{"compound": "TiMoGeSi3", "space_group": "#5", "system": "biaxial ε∥ = -0.75%, (001) plane", "method": "PET-MAD-S 1.6 (machine-learned potential)", "total energy per atom referenced to zero strain [meV/atom]": 1.513, "mean in-plane stress σ∥ (positive = tensile) [GPa]": -2.364}
{"compound": "tetragonal perovskite BaTiO3", "system": "biaxial ε∥ = +1%, (100) plane", "method": "WC", "total energy per atom referenced to zero strain [meV/atom]": 1.956, "mean in-plane stress σ∥ (positive = tensile) [GPa]": 2.365}
{"compound": "Zr4Al2CN", "space_group": "#164", "system": "biaxial ε∥ = +1.2%, (0001) plane", "method": "PET-OMAD-S (machine-learned potential)", "total energy per atom referenced to zero strain [meV/atom]": 3.712, "mean in-plane stress σ∥ (positive = tensile) [GPa]": 2.985}
{"compound": "Pt2GeSi", "space_group": "Pmc21", "system": "+3% biaxial strain in the (001) plane", "method": "MACE-MPA-0 (machine-learned potential)", "total energy per atom referenced to zero strain [meV/atom]": 17.92, "mean in-plane stress σ∥ (positive = tensile) [GPa]": 5.653}
{"compound": "ReO3-type WO3", "system": "biaxial ε∥ = +1.6%, (111) plane", "method": "DFT-PBEsol", "total energy per atom referenced to zero strain [meV/atom]": 6.107, "mean in-plane stress σ∥ (positive = tensile) [GPa]": 4.751}
{"compound": "SnGeSi4", "space_group": "P-1", "system": "-0.5% uniaxial strain along [010]", "method": "DFT-PBEsol", "total energy per atom referenced to zero strain [meV/atom]": 0.235, "σ (uniaxial, tension positive) [GPa]": -0.662}
{"compound": "ZrSiC2", "space_group": "#156", "system": "biaxial ε∥ = +2%, (0001) plane", "method": "DFT (LDA)", "total energy per atom referenced to zero strain [meV/atom]": 10.10, "mean in-plane stress σ∥ (positive = tensile) [GPa]": 6.103}
{"compound": "BiSb", "space_group": "#160", "system": "uniaxial [0001] strain of +4.5%", "method": "DFT-PBEsol", "total energy per atom referenced to zero strain [meV/atom]": 6.012, "σ (uniaxial, tension positive) [GPa]": 1.220}
{"compound": "MnIr3", "space_group": "#63", "system": "biaxial ε∥ = +1%, (001) plane", "method": "PET-OMat-S (machine-learned potential)", "total energy per atom referenced to zero strain [meV/atom]": 2.782, "mean in-plane stress σ∥ (positive = tensile) [GPa]": 2.846}
{"compound": "CSi2", "space_group": "#164", "system": "uniaxial [11-20] strain of +1.5%", "method": "MACE-MPA-0 (machine-learned potential)", "total energy per atom referenced to zero strain [meV/atom]": 1.187, "σ (uniaxial, tension positive) [GPa]": 1.912}
{"compound": "hcp Ag", "system": "biaxial ε∥ = +3%, (0001) plane", "method": "PET-OMat-S (machine-learned potential)", "total energy per atom referenced to zero strain [meV/atom]": 12.11, "mean in-plane stress σ∥ (positive = tensile) [GPa]": 3.316}
{"compound": "CoNiSi4", "space_group": "#123", "system": "biaxial ε∥ = +2%, (001) plane", "method": "GFN1-xTB (tight binding)", "total energy per atom referenced to zero strain [meV/atom]": 4.257, "mean in-plane stress σ∥ (positive = tensile) [GPa]": 2.476}
{"compound": "Al4PAs3", "space_group": "Pmm2", "system": "+3% biaxial strain in the (001) plane", "method": "GFN1-xTB (tight binding)", "total energy per atom referenced to zero strain [meV/atom]": 9.208, "mean in-plane stress σ∥ (positive = tensile) [GPa]": 2.173}
{"compound": "ordered W0.5Mo0.5S2", "system": "2D form, uniaxially strained by +0.8% along a shortest lattice vector", "method": "Stillinger-Weber (force field)", "total energy per atom referenced to zero strain [meV/atom]": 0.614, "uniaxial stress (tension positive) [N/m]": 0.867}
{"compound": "HfVO4", "space_group": "#14", "system": "uniaxial [010] strain of -0.8%", "method": "MACE-MPA-0 (machine-learned potential)", "total energy per atom referenced to zero strain [meV/atom]": 0.320, "σ (uniaxial, tension positive) [GPa]": -1.104}
{"compound": "zinc-blende GaP", "space_group": "F-43m", "system": "+0.8% biaxial strain in the (001) plane", "method": "DFT-PBE", "total energy per atom referenced to zero strain [meV/atom]": 0.991, "mean in-plane stress σ∥ (positive = tensile) [GPa]": 1.038}
{"compound": "HfMo2N3", "space_group": "#12", "system": "biaxial ε∥ = +2.4%, (010) plane", "method": "PET-MAD-S 1.6 (machine-learned potential)", "total energy per atom referenced to zero strain [meV/atom]": 21.04, "mean in-plane stress σ∥ (positive = tensile) [GPa]": 13.11}
{"compound": "BAs", "space_group": "#194", "system": "biaxial ε∥ = +1.5%, (0001) plane", "method": "r²SCAN+rVV10", "total energy per atom referenced to zero strain [meV/atom]": 11.30, "mean in-plane stress σ∥ (positive = tensile) [GPa]": 6.354}
{"compound": "AgCu3O2", "space_group": "Cmce", "system": "+2% biaxial strain in the (001) plane, other dimensions held", "method": "PET-OMAD-S (machine-learned potential)", "total energy per atom referenced to zero strain [meV/atom]": 6.273, "mean in-plane stress σ∥ (positive = tensile) [GPa]": 3.398}
{"compound": "SiO2", "space_group": "#180", "system": "biaxial ε∥ = +2%, (0001) plane", "method": "non-SCC DFTB (tight binding)", "total energy per atom referenced to zero strain [meV/atom]": 4.474, "mean in-plane stress σ∥ (positive = tensile) [GPa]": 2.760}
{"compound": "cubic K2PtBr6", "space_group": "Fm-3m", "system": "+2.4% shear strain between [110] and [001]", "method": "DFT-PBE", "total energy per atom referenced to zero strain [meV/atom]": 0.381, "shear stress component [GPa]": 0.155}
{"compound": "double perovskite Ba2ScNbO6", "system": "biaxial ε∥ = +0.8%, (001) plane", "method": "DFT-PBEsol", "total energy per atom referenced to zero strain [meV/atom]": 1.637, "mean in-plane stress σ∥ (positive = tensile) [GPa]": 2.586}
{"compound": "Cu2CdSnTe2S2", "space_group": "#42", "system": "biaxially strained by +3% in the (001) plane, cell otherwise fixed", "method": "DFT (r2SCAN)", "total energy per atom referenced to zero strain [meV/atom]": 16.50, "mean in-plane stress σ∥ (positive = tensile) [GPa]": 3.222}
{"compound": "Re3Ir", "space_group": "#139", "system": "biaxial ε∥ = -2%, (001) plane", "method": "MACE-MPA-0 (machine-learned potential)", "total energy per atom referenced to zero strain [meV/atom]": 23.60, "mean in-plane stress σ∥ (positive = tensile) [GPa]": -13.30}
{"compound": "InGa2Al3N6", "space_group": "#8", "system": "biaxial ε∥ = +1.2%, (010) plane", "method": "PET-OMat-S (machine-learned potential)", "total energy per atom referenced to zero strain [meV/atom]": 3.646, "mean in-plane stress σ∥ (positive = tensile) [GPa]": 4.141}
{"compound": "Fe3Co4Pt", "space_group": "#65", "system": "uniaxial [001] strain of +2.4%", "method": "EAM (force field)", "remark": "doubtful: it relaxed to a cell whose proportions differ from the given one's by over 8%", "total energy per atom referenced to zero strain [meV/atom]": 4.354, "σ (uniaxial, tension positive) [GPa]": 5.178}
{"compound": "wurtzite GaAs", "space_group": "P63mc", "system": "+3% biaxial strain in the (0001) plane, other dimensions held", "method": "DFT-PBE", "total energy per atom referenced to zero strain [meV/atom]": 18.30, "mean in-plane stress σ∥ (positive = tensile) [GPa]": 3.976}
{"compound": "Ge3Si5", "space_group": "Amm2", "system": "-2.4% uniaxial strain along [010]", "method": "SevenNet-l3i5 (machine-learned potential)", "total energy per atom referenced to zero strain [meV/atom]": 4.436, "σ (uniaxial, tension positive) [GPa]": -2.726}
{"compound": "CsCu2Br3", "space_group": "Cmcm", "system": "+1% uniaxial strain along [010]", "method": "PET-OMAD-S (machine-learned potential)", "total energy per atom referenced to zero strain [meV/atom]": 0.071, "σ (uniaxial, tension positive) [GPa]": 0.080}
{"compound": "PdIn", "space_group": "Pm-3m", "system": "-3% uniaxial strain along [110], other dimensions held", "method": "MACE-MPA-0 (machine-learned potential)", "total energy per atom referenced to zero strain [meV/atom]": 8.560, "σ (uniaxial, tension positive) [GPa]": -5.447}
{"compound": "W2MoS4Se2", "system": "sheet, +3% biaxial strain in its plane", "method": "DFT (LDA)", "total energy per atom referenced to zero strain [meV/atom]": 26.53, "mean in-plane stress (σxx + σyy)/2 (negative in compression) [N/m]": 4.690}
{"compound": "Sr2CaO3", "space_group": "#164", "system": "biaxial ε∥ = +2.4%, (0001) plane", "method": "revPBE+D3", "total energy per atom referenced to zero strain [meV/atom]": 10.39, "mean in-plane stress σ∥ (positive = tensile) [GPa]": 4.125}